Simulation summary

Calculations on cubic Cs2KRhH6 in Fm-3m with PBEsol yield a calculated smallest direct gap of 2.652 eV.